Simulation summary

Ti5Mo2Rh (Pbam)
functional: r²SCAN
plasma frequency: 2.72 eV
rms Fermi velocity: 2.47 ×10⁵ m/s
resistivity times mean free path: 18.7 ×10⁻¹⁶ Ω m²
lowest plasma frequency: 2.61 eV
highest plasma frequency: 2.81 eV
resistivity times mean free path along best axis: 17.2 ×10⁻¹⁶ Ω m²

Ba3Sr2Pt (Immm)
functional: r²SCAN
bulk modulus: 13 GPa

CaRhPtSi2 (I-4m2)
functional: r²SCAN
field gradient Vzz (Ca): -0.97 ×10²¹ V/m²
field gradient's asymmetry (Ca): 0.00
quadrupole coupling size (Ca): 0.953 MHz
highest NQR line (Ca): 0.204 MHz
field gradient Vzz (Rh): -3.64 ×10²¹ V/m²
field gradient's asymmetry (Rh): 0.00

Y3Al5S12 (Ia-3d)
functional: r²SCAN
volume: 20.5 Å³/atom

CsRbPb2F6 (Amm2)
functional: r²SCAN+SOC
r2SCAN gap with the coupling: 3.39 eV

BiVSbO6 (C2/c)
functional: r²SCAN+U
site moments (V): 0.81 μB

C10H10Br4Cl2N2O2U (P-1)
functional: r²SCAN+rVV10
calculated least direct gap: 2.35 eV
calculated band gap with spin-orbit coupling: 2.12 eV

ordered Hf0.25Zr0.75Bi (Pmmn)
functional: r²SCAN+rVV10
interband ε2 (0.5 eV): 14
interband ε2 (0.75 eV): 25
interband ε2 (1 eV): 18
interband ε2 (1.25 eV): 15
interband ε2 (1.5 eV): 17
interband ε2 (2 eV): 23